Relaxed structures from a DFT study of these cases:
- ZrCl4 adsorbed on a full inhibitor layer of aniline (bound by aniline → C6H6N* + ½ H2; 4.5 per nm²) on bare TiN(100)
- the reaction [C6H6N]* + ZrCl4 → Cl* + [C6H6N]ZrCl3 at a full inhibitor layer of aniline (bound by aniline → C6H6N* + ½ H2; 4.5 per nm²) on bare TiN(100)
- the reaction ZrCl4 → ZrCl3* + Cl* at a full inhibitor layer of aniline (bound by aniline → C6H6N* + ½ H2; 4.5 per nm²) on bare TiN(100)
- ZrCl4 adsorbed on a full inhibitor layer of aniline (bound by aniline → C6H6N* + ½ H2; 4.5 per nm²), less one molecule per cell, on bare TiN(100)
- the reaction ZrCl4 → ZrCl3* + Cl* at a full inhibitor layer of aniline (bound by aniline → C6H6N* + ½ H2; 4.5 per nm²), less one molecule per cell, on bare TiN(100)
- the reaction [C6H6N]* + ZrCl4 → Cl* + [C6H6N]ZrCl3 at a full inhibitor layer of aniline (bound by aniline → C6H6N* + ½ H2; 4.5 per nm²), less one molecule per cell, on bare TiN(100)

They can include metastable forms and reference structures, such as a clean host or a free molecule. Learned potentials proposed many of the starting structures, and made any amorphous part.

A slab (C48Cl4H48N88Ti80Zr), relaxed in r2SCAN+rVV10 with the first 80 atoms held:
269
Lattice="13.3585 0 0 0 13.3585 0 0 0 30" pbc="T T F"
N 0 0 6
N 6.679 0 6
Ti 4.676 0.668 6
Ti 11.355 0.668 6
N 2.672 1.336 6
N 9.351 1.336 6
Ti 0.668 2.004 6
Ti 7.347 2.004 6
N 5.343 2.672 6
N 12.023 2.672 6
Ti 3.34 3.34 6
Ti 10.019 3.34 6
N 1.336 4.008 6
N 8.015 4.008 6
Ti 6.011 4.676 6
Ti 12.691 4.676 6
N 4.008 5.343 6
N 10.687 5.343 6
Ti 2.004 6.011 6
Ti 8.683 6.011 6
N 0 6.679 6
N 6.679 6.679 6
Ti 4.676 7.347 6
Ti 11.355 7.347 6
N 2.672 8.015 6
N 9.351 8.015 6
Ti 0.668 8.683 6
Ti 7.347 8.683 6
N 5.343 9.351 6
N 12.023 9.351 6
Ti 3.34 10.019 6
Ti 10.019 10.019 6
N 1.336 10.687 6
N 8.015 10.687 6
Ti 6.011 11.355 6
Ti 12.691 11.355 6
N 4.008 12.023 6
N 10.687 12.023 6
Ti 2.004 12.691 6
Ti 8.683 12.691 6
Ti 0 0 8.112
Ti 6.679 0 8.112
N 4.676 0.668 8.112
N 11.355 0.668 8.112
Ti 2.672 1.336 8.112
Ti 9.351 1.336 8.112
N 0.668 2.004 8.112
N 7.347 2.004 8.112
Ti 5.343 2.672 8.112
Ti 12.023 2.672 8.112
N 3.34 3.34 8.112
N 10.019 3.34 8.112
Ti 1.336 4.008 8.112
Ti 8.015 4.008 8.112
N 6.011 4.676 8.112
N 12.691 4.676 8.112
Ti 4.008 5.343 8.112
Ti 10.687 5.343 8.112
N 2.004 6.011 8.112
N 8.683 6.011 8.112
Ti 0 6.679 8.112
Ti 6.679 6.679 8.112
N 4.676 7.347 8.112
N 11.355 7.347 8.112
Ti 2.672 8.015 8.112
Ti 9.351 8.015 8.112
N 0.668 8.683 8.112
N 7.347 8.683 8.112
Ti 5.343 9.351 8.112
Ti 12.023 9.351 8.112
N 3.34 10.019 8.112
N 10.019 10.019 8.112
Ti 1.336 10.687 8.112
Ti 8.015 10.687 8.112
N 6.011 11.355 8.112
N 12.691 11.355 8.112
Ti 4.008 12.023 8.112
Ti 10.687 12.023 8.112
N 2.004 12.691 8.112
N 8.683 12.691 8.112
Ti 4.701 0.651 10.226
Ti 11.38 0.652 10.22
N 2.679 1.33 10.237
N 9.358 1.329 10.237
Ti 0.671 2.003 10.232
Ti 7.35 2.003 10.233
N 5.339 2.677 10.241
N 12.018 2.678 10.241
Ti 3.312 3.354 10.221
Ti 9.99 3.354 10.22
Ti 6.056 4.686 10.228
Ti 12.736 4.688 10.228
N 4.008 5.343 10.248
N 10.687 5.344 10.249
Ti 1.961 6.005 10.22
Ti 8.64 6.006 10.221
Ti 4.7 7.331 10.222
Ti 11.378 7.332 10.222
N 2.678 8.009 10.238
N 9.357 8.009 10.236
Ti 0.671 8.683 10.23
Ti 7.349 8.682 10.232
N 5.338 9.357 10.242
N 12.017 9.358 10.241
Ti 3.31 10.034 10.222
Ti 9.989 10.032 10.222
Ti 6.056 11.364 10.231
Ti 12.736 11.367 10.23
N 10.687 12.022 10.248
Ti 1.961 12.684 10.222
Ti 8.64 12.682 10.223
N 6.677 0.005 10.262
N 13.356 0.007 10.259
N 1.339 4.001 10.254
N 8.018 4.002 10.253
N 6.676 6.686 10.258
N 13.356 6.687 10.258
N 1.339 10.682 10.255
N 8.017 10.68 10.256
N 4.008 12.022 10.25
Ti 2.664 1.343 12.224
Ti 9.343 1.343 12.224
Ti 5.355 2.659 12.224
Ti 12.031 2.664 12.223
Ti 4.001 5.344 12.238
Ti 10.683 5.346 12.238
Ti 2.663 8.021 12.226
Ti 9.337 8.019 12.228
Ti 5.352 9.345 12.225
Ti 12.032 9.343 12.223
Ti 4.003 12.026 12.239
Ti 10.679 12.025 12.238
N 4.651 0.668 12.338
N 11.324 0.669 12.322
N 0.67 2.008 12.335
N 7.352 2.008 12.33
N 3.363 3.33 12.332
N 10.042 3.331 12.332
N 6.006 4.679 12.333
N 12.683 4.681 12.337
N 2.016 6.017 12.322
N 8.693 6.017 12.322
N 4.644 7.348 12.326
N 11.325 7.348 12.326
N 0.672 8.687 12.331
N 7.348 8.682 12.333
N 3.361 10.012 12.333
N 10.043 10.012 12.327
N 12.686 11.359 12.341
N 2.016 12.698 12.325
N 8.695 12.693 12.33
N 6.004 11.354 12.357
Ti 1.369 4.007 12.531
Ti 8.05 4.005 12.532
Ti 6.646 6.669 12.528
Ti 13.331 6.672 12.52
Ti 1.373 10.685 12.539
Ti 8.051 10.68 12.538
Ti 6.657 13.332 12.507
Ti 13.327 13.347 12.528
H 9.666 8.463 14.342
H 2.714 1.708 14.447
H 2.945 8.494 14.435
N 6.64 0.177 14.506
N 13.231 0.163 14.491
H 9.481 1.736 14.451
N 1.444 4.077 14.489
N 8.127 4.066 14.486
H 5.143 4.549 14.543
N 6.562 6.827 14.495
N 13.279 6.867 14.486
N 1.45 10.735 14.5
N 8.141 10.688 14.501
H 11.89 4.575 14.601
H 11.841 11.227 14.605
H 7.168 1.019 14.732
H 0.411 0.979 14.781
H 1.103 4.987 14.797
H 7.752 4.963 14.793
H 7.12 7.624 14.8
H 0.464 7.681 14.768
H 5.33 11.222 14.823
H 1.038 11.61 14.823
H 7.771 11.566 14.863
C 9.204 8.647 15.311
C 2.351 2.024 15.424
C 9.132 2.06 15.431
C 2.526 8.747 15.408
C 5.202 5.064 15.497
C 11.94 5.12 15.539
C 8.481 9.839 15.523
C 11.875 11.781 15.538
C 1.725 3.276 15.563
C 8.464 3.291 15.564
C 5.924 6.271 15.584
C 12.649 6.336 15.59
C 1.797 9.942 15.564
C 12.58 12.999 15.589
C 5.968 13.127 15.623
C 5.293 11.883 15.684
H 10.054 6.863 16.133
H 3.077 0.243 16.348
H 3.377 7.007 16.321
C 9.509 7.774 16.345
H 9.955 0.327 16.38
C 2.611 1.206 16.511
C 9.451 1.274 16.528
H 4.169 3.511 16.543
C 2.83 7.927 16.487
H 10.914 3.597 16.633
C 4.678 4.462 16.633
H 10.844 10.26 16.631
C 11.412 4.555 16.692
C 11.336 11.222 16.689
C 12.661 0.296 16.835
C 5.954 0.58 16.78
H 6.455 1.542 16.752
C 12.754 6.98 16.839
C 4.67 11.471 16.846
H 13.167 1.253 16.891
C 1.409 3.685 16.877
C 8.155 3.71 16.877
C 6.037 6.87 16.855
H 6.561 7.815 16.943
H 13.272 7.93 16.895
C 8.139 10.137 16.86
C 1.435 10.3 16.882
H 4.185 10.503 16.882
H 0.95 4.657 17.026
H 7.653 4.661 17.016
H 0.891 11.226 17.041
H 7.624 11.068 17.069
C 9.142 8.082 17.649
C 2.281 1.625 17.795
C 9.144 1.712 17.811
C 2.451 8.294 17.772
C 5.273 0.192 17.914
C 4.826 5.052 17.883
C 11.545 5.193 17.921
C 8.478 9.282 17.894
C 11.451 11.867 17.916
C 1.687 2.875 17.963
C 8.497 2.936 17.972
C 5.505 6.264 17.98
C 12.214 6.413 17.981
C 1.766 9.494 17.958
C 4.638 12.303 17.974
C 12.114 13.091 17.975
H 9.384 7.404 18.457
H 2.48 0.988 18.648
H 2.697 7.657 18.612
H 9.406 1.107 18.668
H 5.213 0.878 18.752
H 4.418 4.571 18.764
H 11.133 4.74 18.814
H 11.027 11.421 18.808
H 3.935 12.069 18.772
H 12.203 0.26 18.918
H 5.622 6.747 18.943
H 12.318 6.933 18.927
H 8.217 9.552 18.91
H 1.429 3.225 18.957
H 8.25 3.293 18.966
H 1.477 9.803 18.956
Cl 5.103 9.461 19.729
Cl 7.873 12.328 19.67
Zr 5.822 11.556 20.501
Cl 4.22 13.137 21.216
Cl 6.559 10.897 22.615

A slab (C48Cl4H48N88Ti80Zr), relaxed in r2SCAN+rVV10 with the first 80 atoms held:
269
Lattice="13.3585 0 0 0 13.3585 0 0 0 30" pbc="T T F"
N 0 0 6
N 6.679 0 6
Ti 4.676 0.668 6
Ti 11.355 0.668 6
N 2.672 1.336 6
N 9.351 1.336 6
Ti 0.668 2.004 6
Ti 7.347 2.004 6
N 5.343 2.672 6
N 12.023 2.672 6
Ti 3.34 3.34 6
Ti 10.019 3.34 6
N 1.336 4.008 6
N 8.015 4.008 6
Ti 6.011 4.676 6
Ti 12.691 4.676 6
N 4.008 5.343 6
N 10.687 5.343 6
Ti 2.004 6.011 6
Ti 8.683 6.011 6
N 0 6.679 6
N 6.679 6.679 6
Ti 4.676 7.347 6
Ti 11.355 7.347 6
N 2.672 8.015 6
N 9.351 8.015 6
Ti 0.668 8.683 6
Ti 7.347 8.683 6
N 5.343 9.351 6
N 12.023 9.351 6
Ti 3.34 10.019 6
Ti 10.019 10.019 6
N 1.336 10.687 6
N 8.015 10.687 6
Ti 6.011 11.355 6
Ti 12.691 11.355 6
N 4.008 12.023 6
N 10.687 12.023 6
Ti 2.004 12.691 6
Ti 8.683 12.691 6
Ti 0 0 8.112
Ti 6.679 0 8.112
N 4.676 0.668 8.112
N 11.355 0.668 8.112
Ti 2.672 1.336 8.112
Ti 9.351 1.336 8.112
N 0.668 2.004 8.112
N 7.347 2.004 8.112
Ti 5.343 2.672 8.112
Ti 12.023 2.672 8.112
N 3.34 3.34 8.112
N 10.019 3.34 8.112
Ti 1.336 4.008 8.112
Ti 8.015 4.008 8.112
N 6.011 4.676 8.112
N 12.691 4.676 8.112
Ti 4.008 5.343 8.112
Ti 10.687 5.343 8.112
N 2.004 6.011 8.112
N 8.683 6.011 8.112
Ti 0 6.679 8.112
Ti 6.679 6.679 8.112
N 4.676 7.347 8.112
N 11.355 7.347 8.112
Ti 2.672 8.015 8.112
Ti 9.351 8.015 8.112
N 0.668 8.683 8.112
N 7.347 8.683 8.112
Ti 5.343 9.351 8.112
Ti 12.023 9.351 8.112
N 3.34 10.019 8.112
N 10.019 10.019 8.112
Ti 1.336 10.687 8.112
Ti 8.015 10.687 8.112
N 6.011 11.355 8.112
N 12.691 11.355 8.112
Ti 4.008 12.023 8.112
Ti 10.687 12.023 8.112
N 2.004 12.691 8.112
N 8.683 12.691 8.112
Ti 4.701 0.651 10.225
Ti 11.38 0.651 10.22
N 2.679 1.33 10.237
N 9.358 1.329 10.237
Ti 0.671 2.003 10.232
Ti 7.35 2.003 10.233
N 5.339 2.677 10.241
N 12.018 2.678 10.241
Ti 3.313 3.354 10.221
Ti 9.991 3.354 10.22
Ti 6.057 4.686 10.228
Ti 12.736 4.687 10.228
N 4.008 5.343 10.249
N 10.687 5.343 10.249
Ti 1.961 6.005 10.22
Ti 8.64 6.006 10.221
Ti 4.7 7.331 10.222
Ti 11.378 7.332 10.222
N 2.678 8.009 10.238
N 9.357 8.008 10.236
Ti 0.671 8.683 10.231
Ti 7.35 8.682 10.232
N 5.338 9.357 10.242
N 12.018 9.358 10.241
Ti 3.311 10.034 10.221
Ti 9.99 10.032 10.222
Ti 6.056 11.363 10.231
Ti 12.737 11.367 10.23
N 10.688 12.022 10.248
Ti 1.962 12.685 10.221
Ti 8.64 12.682 10.223
N 6.677 0.005 10.262
N 13.357 0.007 10.258
N 1.339 4.002 10.254
N 8.018 4.002 10.253
N 6.676 6.686 10.258
N 13.356 6.687 10.257
N 1.339 10.682 10.255
N 8.017 10.68 10.256
N 4.009 12.022 10.25
Ti 2.665 1.343 12.225
Ti 9.344 1.343 12.223
Ti 5.355 2.659 12.224
Ti 12.031 2.664 12.223
Ti 4.001 5.343 12.238
Ti 10.683 5.346 12.238
Ti 2.663 8.02 12.227
Ti 9.338 8.018 12.228
Ti 5.352 9.346 12.225
Ti 12.032 9.344 12.223
Ti 4.003 12.026 12.239
Ti 10.68 12.025 12.238
N 4.651 0.668 12.338
N 11.325 0.669 12.322
N 0.67 2.008 12.335
N 7.352 2.007 12.33
N 3.364 3.33 12.332
N 10.042 3.331 12.332
N 6.006 4.679 12.333
N 12.684 4.681 12.337
N 2.016 6.017 12.321
N 8.693 6.017 12.322
N 4.645 7.348 12.326
N 11.325 7.348 12.325
N 0.672 8.687 12.331
N 7.348 8.682 12.333
N 3.361 10.012 12.332
N 10.043 10.012 12.327
N 12.686 11.359 12.34
N 2.016 12.698 12.325
N 8.696 12.693 12.329
N 6.004 11.354 12.356
Ti 1.37 4.007 12.531
Ti 8.051 4.004 12.532
Ti 6.646 6.669 12.529
Ti 13.331 6.672 12.521
Ti 1.374 10.685 12.538
Ti 8.051 10.679 12.537
Ti 6.657 13.334 12.509
Ti 13.328 13.347 12.528
H 9.668 8.465 14.339
H 2.721 1.711 14.448
H 9.486 1.735 14.449
H 2.951 8.493 14.433
N 6.64 0.176 14.505
N 13.232 0.161 14.491
N 1.446 4.078 14.488
N 8.128 4.064 14.485
H 5.147 4.544 14.546
N 6.564 6.824 14.496
N 13.277 6.865 14.485
N 1.453 10.734 14.499
N 8.141 10.687 14.5
H 11.892 4.569 14.598
H 11.847 11.222 14.603
H 7.168 1.018 14.732
H 0.412 0.977 14.782
H 1.107 4.989 14.795
H 7.756 4.962 14.792
H 7.123 7.62 14.8
H 0.461 7.679 14.768
H 5.329 11.223 14.815
H 1.046 11.61 14.823
H 7.771 11.566 14.861
C 9.205 8.647 15.308
C 2.354 2.025 15.423
C 9.134 2.057 15.428
C 2.526 8.742 15.404
C 5.204 5.061 15.5
C 11.939 5.115 15.536
C 8.481 9.838 15.521
C 11.878 11.777 15.536
C 1.726 3.277 15.562
C 8.464 3.288 15.563
C 5.925 6.268 15.586
C 12.646 6.332 15.589
C 1.796 9.937 15.561
C 12.581 12.996 15.589
C 5.965 13.126 15.62
C 5.289 11.882 15.678
H 10.056 6.862 16.129
H 3.076 0.243 16.348
H 3.372 6.999 16.315
C 9.511 7.774 16.342
H 9.954 0.322 16.376
C 2.609 1.206 16.511
C 9.45 1.27 16.525
H 4.171 3.509 16.547
C 2.825 7.919 16.481
H 10.916 3.588 16.629
C 4.679 4.461 16.636
H 10.848 10.254 16.627
C 11.412 4.548 16.688
C 11.338 11.217 16.686
C 12.659 0.293 16.835
C 5.95 0.576 16.779
H 6.452 1.538 16.755
C 12.747 6.976 16.837
C 4.665 11.468 16.838
H 13.163 1.251 16.892
C 1.407 3.685 16.876
C 8.154 3.705 16.875
C 6.037 6.87 16.855
H 6.56 7.815 16.943
H 13.262 7.929 16.893
C 8.139 10.136 16.858
C 1.431 10.292 16.879
H 4.179 10.5 16.87
H 0.949 4.657 17.025
H 7.651 4.656 17.016
H 0.888 11.219 17.039
H 7.622 11.066 17.067
C 9.145 8.081 17.646
C 2.276 1.624 17.794
C 9.14 1.705 17.808
C 2.44 8.281 17.766
C 5.268 0.185 17.912
C 4.826 5.053 17.885
C 11.541 5.186 17.917
C 8.48 9.281 17.891
C 11.449 11.862 17.913
C 1.683 2.874 17.962
C 8.493 2.929 17.969
C 5.504 6.265 17.981
C 12.208 6.408 17.978
C 1.756 9.482 17.953
C 4.632 12.297 17.968
C 12.111 13.087 17.974
H 9.387 7.403 18.454
H 2.472 0.986 18.647
H 2.681 7.642 18.606
H 9.4 1.098 18.663
H 5.207 0.869 18.751
H 4.417 4.574 18.766
H 11.13 4.733 18.811
H 11.025 11.415 18.804
H 3.928 12.061 18.765
H 12.197 0.256 18.917
H 5.621 6.75 18.944
H 12.308 6.929 18.924
H 8.219 9.55 18.908
H 1.423 3.223 18.956
H 8.245 3.284 18.964
H 1.463 9.788 18.952
Cl 5.099 9.446 19.69
Cl 7.868 12.322 19.675
Zr 5.818 11.531 20.49
Cl 4.219 13.109 21.22
Cl 6.549 10.83 22.593

A slab (C48Cl4H48N88Ti80Zr), relaxed in r2SCAN+rVV10 with the first 80 atoms held:
269
Lattice="13.3585 0 0 0 13.3585 0 0 0 30" pbc="T T F"
N 0 0 6
N 6.679 0 6
Ti 4.676 0.668 6
Ti 11.355 0.668 6
N 2.672 1.336 6
N 9.351 1.336 6
Ti 0.668 2.004 6
Ti 7.347 2.004 6
N 5.343 2.672 6
N 12.023 2.672 6
Ti 3.34 3.34 6
Ti 10.019 3.34 6
N 1.336 4.008 6
N 8.015 4.008 6
Ti 6.011 4.676 6
Ti 12.691 4.676 6
N 4.008 5.343 6
N 10.687 5.343 6
Ti 2.004 6.011 6
Ti 8.683 6.011 6
N 0 6.679 6
N 6.679 6.679 6
Ti 4.676 7.347 6
Ti 11.355 7.347 6
N 2.672 8.015 6
N 9.351 8.015 6
Ti 0.668 8.683 6
Ti 7.347 8.683 6
N 5.343 9.351 6
N 12.023 9.351 6
Ti 3.34 10.019 6
Ti 10.019 10.019 6
N 1.336 10.687 6
N 8.015 10.687 6
Ti 6.011 11.355 6
Ti 12.691 11.355 6
N 4.008 12.023 6
N 10.687 12.023 6
Ti 2.004 12.691 6
Ti 8.683 12.691 6
Ti 0 0 8.112
Ti 6.679 0 8.112
N 4.676 0.668 8.112
N 11.355 0.668 8.112
Ti 2.672 1.336 8.112
Ti 9.351 1.336 8.112
N 0.668 2.004 8.112
N 7.347 2.004 8.112
Ti 5.343 2.672 8.112
Ti 12.023 2.672 8.112
N 3.34 3.34 8.112
N 10.019 3.34 8.112
Ti 1.336 4.008 8.112
Ti 8.015 4.008 8.112
N 6.011 4.676 8.112
N 12.691 4.676 8.112
Ti 4.008 5.343 8.112
Ti 10.687 5.343 8.112
N 2.004 6.011 8.112
N 8.683 6.011 8.112
Ti 0 6.679 8.112
Ti 6.679 6.679 8.112
N 4.676 7.347 8.112
N 11.355 7.347 8.112
Ti 2.672 8.015 8.112
Ti 9.351 8.015 8.112
N 0.668 8.683 8.112
N 7.347 8.683 8.112
Ti 5.343 9.351 8.112
Ti 12.023 9.351 8.112
N 3.34 10.019 8.112
N 10.019 10.019 8.112
Ti 1.336 10.687 8.112
Ti 8.015 10.687 8.112
N 6.011 11.355 8.112
N 12.691 11.355 8.112
Ti 4.008 12.023 8.112
Ti 10.687 12.023 8.112
N 2.004 12.691 8.112
N 8.683 12.691 8.112
N 0.003 0.01 10.225
Ti 4.709 0.649 10.219
Ti 11.36 0.685 10.209
N 2.676 1.331 10.234
N 9.352 1.343 10.23
Ti 7.349 2.006 10.218
Ti 0.652 2.061 10.217
N 5.34 2.674 10.232
N 12.02 2.691 10.25
Ti 3.325 3.344 10.212
Ti 10.041 3.377 10.227
N 8.021 3.999 10.247
Ti 6.044 4.68 10.206
Ti 12.702 4.678 10.248
N 4.001 5.34 10.237
Ti 1.946 5.997 10.221
Ti 8.646 5.994 10.227
N 6.678 6.678 10.243
Ti 4.707 7.324 10.208
Ti 11.393 7.327 10.241
N 2.67 8.008 10.241
Ti 7.35 8.672 10.218
N 5.335 9.355 10.239
Ti 3.303 10.034 10.224
Ti 12.712 11.325 10.227
Ti 6.044 11.367 10.228
N 4.015 12.02 10.24
N 10.689 12.027 10.245
Ti 1.994 12.679 10.213
Ti 8.654 12.67 10.23
N 6.685 0.001 10.256
N 1.336 4.011 10.259
N 10.687 5.354 10.274
N 13.357 6.678 10.268
N 9.362 8.017 10.269
Ti 0.645 8.687 10.255
N 12.012 9.348 10.266
N 1.335 10.682 10.259
N 8.021 10.672 10.271
Ti 10.025 10.046 10.4
Ti 0.008 0.019 12.195
N 11.36 0.711 12.228
Ti 2.708 1.337 12.227
Ti 9.353 1.357 12.2
Ti 5.347 2.656 12.224
Ti 4.008 5.322 12.227
Ti 2.666 8.024 12.213
Ti 5.336 9.34 12.218
Ti 4.014 12.024 12.233
N 0.672 1.999 12.297
N 7.346 2 12.289
N 3.37 3.318 12.306
N 10.028 3.335 12.344
N 5.974 4.653 12.296
N 2.025 6.005 12.315
N 8.638 6.023 12.285
N 4.659 7.353 12.299
N 11.368 7.351 12.293
Ti 9.322 7.986 12.256
N 0.694 8.66 12.337
N 7.333 8.661 12.304
N 12.71 11.383 12.315
Ti 10.69 12.072 12.317
N 2.016 12.718 12.311
N 8.696 12.716 12.305
N 4.68 0.662 12.368
N 12.696 4.698 12.366
Ti 10.686 5.355 12.394
Ti 12.042 9.334 12.358
N 3.338 10.02 12.369
Ti 7.983 10.645 12.402
N 5.987 11.345 12.353
Ti 1.381 3.969 12.497
Ti 7.975 3.992 12.515
Ti 6.619 6.683 12.531
Ti 1.372 10.719 12.545
Ti 6.674 13.349 12.525
Ti 11.991 2.655 12.603
N 10.015 10.027 12.566
Ti 0.025 6.62 12.668
H 1.843 1.211 14.164
H 3.734 6.428 14.246
N 7.903 3.961 14.434
N 6.979 0.005 14.482
N 12.133 2.423 14.52
H 5.622 2.516 14.501
N 1.581 3.874 14.468
N 6.453 6.673 14.472
N 1.205 10.882 14.502
H 7.928 0.346 14.627
H 13.148 2.457 14.622
N 0.266 6.738 14.618
N 7.808 10.374 14.632
H 8.723 4.511 14.718
Cl 10.4 5.765 14.703
H 0.775 7.626 14.652
H 0.329 11.365 14.694
Cl 10.926 12.675 14.696
H 9.256 8.062 14.844
H 3.443 9.465 14.803
H 1.392 4.789 14.869
H 7.385 6.693 14.883
Cl 12.026 9.152 14.888
Zr 10.001 10.459 14.891
H 7.226 11.179 14.865
H 4.48 12.542 15.02
C 2.087 1.596 15.151
C 4.148 6.355 15.246
H 9.589 2.69 15.339
C 1.887 2.962 15.442
C 5.965 2.91 15.457
C 7.161 3.634 15.538
H 12.529 4.46 15.52
C 5.524 6.519 15.475
C 11.597 2.05 15.744
C 7.809 9.475 15.705
C 2.94 9.711 15.733
C 1.759 10.472 15.69
C 6.461 13.035 15.713
C 8.789 8.455 15.754
C 13.289 6.422 15.933
C 5.141 12.599 15.883
H 2.347 12.968 15.867
C 2.278 0.651 16.148
C 10.25 2.23 16.063
H 2.213 6.135 16.083
C 12.71 5.197 16.287
C 3.265 6.2 16.298
H 0.099 1.27 16.457
H 4.35 1.989 16.488
C 5.248 2.576 16.588
C 12.427 1.45 16.704
H 0.697 8.275 16.727
H 8.33 13.355 16.722
C 1.922 3.315 16.81
C 7.602 4.01 16.822
C 5.937 6.511 16.818
H 8.535 4.557 16.907
H 4.38 8.704 16.939
C 3.468 9.286 16.94
C 7.075 9.723 16.879
H 6.28 10.456 16.854
C 1.145 10.804 16.918
H 0.228 11.387 16.909
C 7.289 13.088 16.851
H 6.989 6.616 17.024
H 9.936 7.107 16.967
C 0.206 7.34 16.965
C 9.141 7.843 16.965
H 1.732 4.338 17.09
C 4.664 12.292 17.149
C 9.777 1.84 17.312
Cl 10.234 10.988 17.253
H 3.647 11.949 17.262
C 2.306 1.027 17.484
H 8.737 2.001 17.55
C 12.36 4.929 17.603
C 3.694 6.182 17.615
C 2.122 2.371 17.798
C 5.702 2.949 17.849
H 11.905 3.974 17.84
C 11.945 1.05 17.935
C 5.05 6.34 17.864
C 6.887 3.663 17.955
C 8.488 8.2 18.125
C 7.419 9.102 18.059
C 2.844 9.601 18.142
C 1.683 10.371 18.12
C 6.8 12.802 18.109
H 2.443 0.287 18.261
C 10.608 1.25 18.255
C 13.22 7.065 18.277
C 5.473 12.411 18.272
H 2.978 6.069 18.421
H 12.62 0.576 18.639
C 12.602 5.86 18.606
H 5.135 2.672 18.73
H 2.113 2.691 18.834
H 7.263 3.96 18.929
H 5.43 6.328 18.88
H 0.082 7.801 19.042
H 6.858 9.345 18.954
H 1.186 10.634 19.047
H 7.468 12.863 18.962
H 8.78 7.761 19.071
H 3.261 9.253 19.08
H 10.213 0.941 19.215
H 5.077 12.174 19.253
H 12.327 5.645 19.633
